Al₅Rh₂ [P6₃/mmc, no. 194]
functional: r2SCAN
shortest Rh–Al distance: 2.44 Å

Al₂CrV₅ [I4/mmm, no. 139]
functional: r2SCAN
shortest V–Cr distance: 2.53 Å
distance between nearest vanadium atoms: 2.53 Å
shortest V–Al distance: 2.69 Å

Cs3CaNp3S8 [R-3m]
functional: r²SCAN+rVV10
shortest Np–S distance: 2.73 Å
shortest Ca–S distance: 2.84 Å
shortest Cs–S distance: 3.48 Å

GaMn [I4₁/amd, no. 141]
functional: r2SCAN
shortest Mn–Ga distance: 2.58 Å

Pd₄Si₃Sr₄ [C2/c, no. 15]
functional: r2SCAN
shortest Pd–Si distance: 2.45 Å
shortest Sr–Pd distance: 2.99 Å

CaPb₄S₅ [Immm, no. 71]
functional: r²SCAN+rVV10
shortest Ca–S distance: 2.85 Å
shortest Pb–S distance: 2.93 Å

Ir₂ScY₂ [P4/mbm, no. 127]
functional: r2SCAN
distance between nearest iridium atoms: 2.71 Å
shortest Sc–Ir distance: 2.81 Å
shortest Y–Ir distance: 2.88 Å

CeCl₆In₂Tl [R3, no. 146]
functional: r²SCAN+U
shortest Ce–Cl distance: 2.76 Å
shortest In–Cl distance: 3.03 Å
shortest Tl–Cl distance: 3.14 Å

Zr5IrCu4 [P4/mmm]
functional: r2SCAN
shortest Zr–Cu distance: 2.82 Å
shortest Zr–Ir distance: 2.83 Å

Ac₄N₃ [R-3m, no. 166]
functional: r²SCAN+rVV10
shortest Ac–N distance: 2.55 Å

C₃Cr₄Ga₃Nb₂ [C2/c, no. 15]
functional: r2SCAN
shortest Cr–C distance: 1.99 Å
shortest Nb–C distance: 2.17 Å
shortest Cr–Ga distance: 2.64 Å

Br₂Eu₂S [R-3m, no. 166]
functional: r²SCAN+rVV10
shortest Eu–S distance: 2.96 Å
shortest Eu–Br distance: 2.98 Å

Nb₂Ru₃Zr [Cmmm, no. 65]
functional: r2SCAN
shortest Nb–Ru distance: 2.71 Å
shortest Zr–Ru distance: 2.76 Å

Zr4Pd2O [Fd-3m]
functional: r2SCAN
shortest Zr–O distance: 2.32 Å
shortest Zr–Pd distance: 2.76 Å

Sn4SbTe2S [P2/m]
functional: r²SCAN+rVV10
shortest Sn–S distance: 2.95 Å
shortest Sn–Sb distance: 3.01 Å
shortest Sn–Te distance: 3.11 Å

C₃₀H₁₈F₁₂N₆P₂RhS₆ [C2/m, no. 12]
functional: r²SCAN+rVV10
shortest C–H distance: 1.08 Å
shortest C–N distance: 1.34 Å
shortest P–F distance: 1.62 Å
shortest C–S distance: 1.75 Å
shortest Rh–N distance: 2.09 Å